First-principles data

Task: estimate the DFT-r2SCAN result for an O atom (bonded to 3 Ga; 2.46 Å from the defect) at an O vacancy holding one H (charge -1; as H on metal; the missing O was bonded to 1 In and 3 Ga; nearest metals Ga at 1.8 Å, Ga at 2.0 Å, In at 2.5 Å, Ga at 2.5 Å and Ga at 3.1 Å) in In-Ga-Zn oxide (amorphous, 1:4:1 metal atomic ratio) (remark: such values missed their lab check; a learned potential made the glass; metals trap two of the electrons, and in HSE06 such forms are almost never as stable as charge +1).
Answer: ¹⁷O QCC (C_Q) 4.73 MHz and electric field gradient asymmetry parameter 0.39

Q: What does HSE06 on r2SCAN geometries give for an O atom (neighbours Ga at 1.87 Å (which has 4 O), Ga at 2.12 Å (5 O), In at 2.16 Å (4 O), In at 2.38 Å (5 O); 2.46 Å from the defect) at interstitial H (charge -1; as H on metal; nearest metals In at 1.9 Å, In at 2.0 Å, Ga at 2.7 Å, In at 3.2 Å and In at 3.2 Å) in a-InGaO (In:Ga = 3:1) (remark: such values missed their lab check; a learned potential made the glass; usually not the lowest form at this charge; includes a lasting rearrangement of the glass; the sign means little, as η is near 1)?
A: The ¹⁷O QCC (C_Q) is 2.71 MHz and the electric field gradient asymmetry parameter is 0.89.

Q: What does LAK on r2SCAN geometries give for an O atom (of a hydroxyl; neighbours In at 2.25 Å (which has 6 O), In at 2.36 Å (6 O), In at 2.37 Å (4 O); H at 0.999 Å; 1.0 Å from the defect) at interstitial H (charge -1; as a hydroxyl; nearest metals In at 2.6 Å, In at 2.6 Å, In at 2.7 Å, Ga at 3.1 Å and In at 3.1 Å) in In-Ga-Zn oxide (amorphous, 4:1:1 metal atomic ratio) (remark: such values missed their lab check; a learned potential made the glass; metals trap two of the electrons, and in HSE06 such forms are almost never as stable as charge +1; includes a lasting rearrangement of the glass)?
A: The ¹⁷O QCC (C_Q) is -4.32 MHz and the electric field gradient asymmetry parameter is 0.68.

Q: What does HSE06 on r2SCAN geometries give for an O atom (bonded to 4 In at 2.08 to 2.22 Å) in a-InGaO (In:Ga = 2:1) (pristine, quenched model 6) (remark: such values missed their lab check; a learned potential made the glass; the sign means little, as η is near 1)?
A: The ¹⁷O QCC (C_Q) is -1.89 MHz.

Q: What does DFT-r2SCAN give for an O atom (bonded to 2 In and 1 Ga; 3.05 Å from the defect) at an O vacancy holding one H (charge +1; as H on metal; the missing O was bonded to 4 In; nearest metals In at 2.1 Å, In at 2.2 Å, In at 2.6 Å, In at 2.6 Å and In at 3.7 Å) in In-Ga-Zn oxide (amorphous, 3:1:1 metal atomic ratio) (remark: such values missed their lab check; a learned potential made the glass)?
A: The ¹⁷O QCC (C_Q) is 4.65 MHz and the electric field gradient asymmetry parameter is 0.88.

Q: What does DFT-r2SCAN give for an O atom (bonded to 2 In and 2 Zn; 3.10 Å from the defect) at an O vacancy holding one H (charge -1; as H on metal; the missing O was bonded to 3 In; nearest metals In at 1.8 Å, In at 2.0 Å, In at 3.0 Å, In at 3.5 Å and Zn at 3.5 Å) in a-InZnO (In:Zn = 2:1) (remark: such values missed their lab check; a learned potential made the glass; it may ionize in a larger cell; metals trap two of the electrons, and in HSE06 such forms are almost never as stable as charge +1; includes a lasting rearrangement of the glass)?
A: The ¹⁷O QCC (C_Q) is -2.33 MHz and the electric field gradient asymmetry parameter is 0.26.

Task: estimate the DFT-r2SCAN result for an O atom (bonded to 4 In at 2.09 to 2.28 Å) (the higher in coupling of 2 such) in amorphous In-Zn oxide (In:Zn = 5:1) (defect-free, quenched sample 5) (remark: such values missed their lab check; a learned potential made the glass).
Answer: ¹⁷O QCC (C_Q) 2.36 MHz and electric field gradient asymmetry parameter 0.81

Q: What does DFT-r2SCAN give for an O atom (bonded to 2 Ga and 1 Zn at 1.84 to 2.15 Å) in In-Ga-Zn oxide (amorphous, 2:1:3 metal atomic ratio) (pristine, quenched model 3) (remark: such values missed their lab check; a learned potential made the glass)?
A: The ¹⁷O QCC (C_Q) is -4.29 MHz and the electric field gradient asymmetry parameter is 0.57.

Q: What does DFT-r2SCAN give for an O atom (bonded to 1 In and 3 Zn; 3.25 Å from the defect) (the lower in coupling of 2 such) at an O vacancy holding one H (charge +1; as H on metal; the missing O was bonded to 1 In and 3 Zn; nearest metals Zn at 2.0 Å, Zn at 2.1 Å, In at 2.4 Å, Zn at 2.8 Å and Zn at 3.4 Å) in a-InZnO (In:Zn = 1:3) (remark: such values missed their lab check; a learned potential made the glass)?
A: The ¹⁷O QCC (C_Q) is -2.07 MHz and the electric field gradient asymmetry parameter is 0.69.

Q: What does DFT-r2SCAN give for an O atom (bonded to 1 In and 2 Ga; 3.05 Å from the defect) at an O vacancy holding two H (charge +2; as one H on metal and a hydroxyl; the missing O was bonded to 1 In and 2 Ga; nearest metals Ga at 1.9 Å, In at 2.2 Å, Ga at 2.5 Å, Ga at 2.8 Å and Ga at 3.6 Å) in a-InGaO (In:Ga = 1:2) (remark: such values missed their lab check; a learned potential made the glass)?
A: The ¹⁷O QCC (C_Q) is 4.83 MHz and the electric field gradient asymmetry parameter is 0.51.

Q: What does LAK on r2SCAN geometries give for an O atom (bonded to 2 Ga and 1 Zn; 2.80 Å from the defect) at an O vacancy holding one H (charge +1; as H on metal; the missing O was bonded to 1 In, 1 Ga and 2 Zn; nearest metals Ga at 1.8 Å, Zn at 2.0 Å, In at 2.5 Å, Zn at 2.6 Å and Ga at 3.2 Å) in In-Ga-Zn oxide (amorphous, 1:1:4 metal atomic ratio) (remark: such values missed their lab check; a learned potential made the glass; the sign means little, as η is near 1)?
A: The ¹⁷O QCC (C_Q) is 3.59 MHz.

Q: What does HSE06 on r2SCAN geometries give for an O atom (bonded to 4 Zn; 3.22 Å from the defect) at interstitial H (charge -1; as a hydroxyl; nearest metals Zn at 2.5 Å, Zn at 2.5 Å, In at 2.7 Å, In at 2.9 Å and Zn at 3.0 Å) in a-InZnO (In:Zn = 1:2) (remark: such values missed their lab check; a learned potential made the glass; it may ionize in a larger cell; metals trap two of the electrons, and in HSE06 such forms are almost never as stable as charge +1; includes a lasting rearrangement of the glass)?
A: The ¹⁷O QCC (C_Q) is 2.68 MHz.

Q: What does DFT-r2SCAN give for an O atom (bonded to 2 Ga and 1 Zn; 3.96 Å from the defect) (the lower in coupling of 2 such) at interstitial H (charge -1; as a hydroxyl; nearest metals Ga at 2.5 Å, Zn at 2.5 Å, In at 3.0 Å, In at 3.0 Å and Ga at 3.0 Å) in In-Ga-Zn oxide (amorphous, 1:3:6 metal atomic ratio) (remark: such values missed their lab check; a learned potential made the glass; it may ionize in a larger cell; metals trap two of the electrons, and in HSE06 such forms are almost never as stable as charge +1)?
A: The ¹⁷O QCC (C_Q) is 5.43 MHz and the electric field gradient asymmetry parameter is 0.61.

Q: What does LAK on r2SCAN geometries give for an O atom (bonded to 1 In and 3 Zn; 2.92 Å from the defect) at an O vacancy holding two H (charge 0; as two H on metals; the missing O was bonded to 2 In, 1 Ga and 1 Zn; nearest metals Zn at 2.1 Å, In at 2.2 Å, Ga at 2.3 Å, In at 2.4 Å and In at 3.3 Å) in In-Ga-Zn oxide (amorphous, 1:2:1 metal atomic ratio) (remark: such values missed their lab check; a learned potential made the glass)?
A: The ¹⁷O QCC (C_Q) is -1.75 MHz.

Q: What does DFT-r2SCAN give for an O atom (bonded to 1 In and 3 Zn at 1.92 to 2.30 Å) in In-Ga-Zn oxide (amorphous, 10:1:1 metal atomic ratio) (pristine, quenched model 5) (remark: such values missed their lab check; a learned potential made the glass)?
A: The ¹⁷O QCC (C_Q) is -2.08 MHz and the electric field gradient asymmetry parameter is 0.52.

Task: estimate the DFT-r2SCAN result for an O atom (bonded to 1 In and 2 Ga; 3.07 Å from the defect) at an O vacancy (charge +2; the missing O was bonded to 1 In and 2 Ga; nearest metals Ga at 2.2 Å, In at 2.3 Å, Ga at 2.7 Å, Ga at 2.9 Å and Ga at 3.3 Å) in a-InGaO (In:Ga = 1:5) (remark: such values missed their lab check; a learned potential made the glass).
Answer: ¹⁷O QCC (C_Q) 5.75 MHz and electric field gradient asymmetry parameter 0.15